[PET-OMat-S (machine-learned potential)] Ge5S2Se2Te (space group R3m): formation energy = -0.18 eV/atom
[PET-OMAD-S (machine-learned potential)] Mg2AuAg (space group Fm-3m), initial structure: I4/mmm: formation energy = -0.44 eV/atom
[PBEsol] Nb3Rh (space group Fm-3m): formation energy = -0.22 eV/atom
[PBEsol] TaAu2 (space group P6/mmm): formation energy = -0.11 eV/atom
[HSE06+D3(BJ)] Zn3GaAlS6 (space group R3m): formation energy = -1.00 eV/atom
[PBEsol] MnZnSi (space group P4/nmm) (remark: not the ground state): formation energy = -0.17 eV/atom
[r²SCAN+rVV10] Ca2PtN2 (space group I4/mmm): formation energy = -0.89 eV/atom
[BEEF-vdW] TaPt2Se2S3Te (space group Cm): formation energy = -0.46 eV/atom
[rVV10+SOC] MgZnTh2N4 (space group Pmm2): formation energy = -1.14 eV/atom
[MACE-MPA-0 (machine-learned potential)] Sr4BeCdP2As2 (space group Pm): formation energy = -0.84 eV/atom
[LDA+SOC] SnGeSb2Se5 (space group R3m) (remark: doubtful: it includes the strain energy of another functional's geometry): formation energy = -0.22 eV/atom
[PBEsol] ordered Sr0.5Ca0.5Au (space group Amm2): formation energy = -0.74 eV/atom
[PBEsol] Zr2AgAuZn2 (space group P-6m2): formation energy = -0.37 eV/atom
[LDA] K2ScH5 (space group P4/mmm): formation energy = -0.32 eV/atom
[r²SCAN+rVV10] Sn3Bi2Se6 (space group P-31m): formation energy = -0.36 eV/atom
[LDA] AgZn2Ga (space group R3m): formation energy = 0.00 eV/atom
[PBEsol] ZrTiPbO2 (space group Cmcm) (remark: doubtful): formation energy = -2.00 eV/atom
[SCAN+rVV10] TiGe3C4 (space group R3m): formation energy = 0.24 eV/atom
[LDA] CeCoIrGe2 (space group I-4m2) (remark: doubtful: it includes the strain energy of another functional's geometry): formation energy = -0.65 eV/atom
[PET-OMAD-S (machine-learned potential)] Pt4Pd5Au3 (space group Cm): formation energy = -0.04 eV/atom
[r²SCAN+SOC] Mg2Y2CuAu3 (space group I4mm): formation energy = -0.62 eV/atom
[r²SCAN+SOC] KRbTlI3 (space group C2/c) (remark: doubtful: it includes the strain energy of another functional's geometry): formation energy = -1.48 eV/atom
[PBEsol] NaAlSbH (space group R3m): formation energy = -0.21 eV/atom
[AM05] ZnCd5Se2Te4 (space group P3m1) (remark: doubtful: it includes the strain energy of another functional's geometry): formation energy = -0.45 eV/atom
[PBEsol] Si6CSn3Ge2 (space group C2): formation energy = 0.24 eV/atom
[r²SCAN+SOC] Mg5Au3 (space group Cmmm) (remark: doubtful: it includes the strain energy of another functional's geometry): formation energy = -0.51 eV/atom
[r²SCAN] Ir2Al2Ge (space group P-3m1): formation energy = -0.63 eV/atom
[MACE-MPA-0 (machine-learned potential)] CoRh2In (space group Fm-3m): formation energy = -0.06 eV/atom
[r²SCAN] ordered In0.6Ga0.4N (space group Imm2): formation energy = -0.27 eV/atom
[PET-OMat-S (machine-learned potential)] Cs2PdH2 (space group I4/mmm): formation energy = -0.25 eV/atom
[r²SCAN] Ir2Si3 (space group P-3m1): formation energy = -0.45 eV/atom
[PBEsol] CaSO2 (space group Aea2): formation energy = -1.90 eV/atom